Simulation summary

gaseous TaOBr2, name: dibromooxotantalum by binary-encounter-Bethe (BEB) theory on G0W0 levels//ωB97X-D3(BJ) (remark: not checked against measurements) => total electron impact ionisation cross-section at 70 eV 14.1 Å², total electron impact ionisation cross-section at 100 eV 13.5 Å², total electron impact ionisation cross-section at 200 eV 10.5 Å², total electron impact ionisation cross-section at 500 eV 6.10 Å², total electron impact ionisation cross-section at 1000 eV 3.68 Å²
gaseous FeCl2(CO)4, name: tetracarbonyldichloroiron by binary-encounter-Bethe (BEB) theory on G0W0 levels//ωB97X-D3(BJ) (remark: not checked against measurements) => total electron impact ionisation cross-section at 70 eV 21.5 Å², total electron impact ionisation cross-section at 100 eV 21.8 Å², total electron impact ionisation cross-section at 200 eV 18.4 Å², total electron impact ionisation cross-section at 500 eV 11.5 Å², total electron impact ionisation cross-section at 1000 eV 7.15 Å²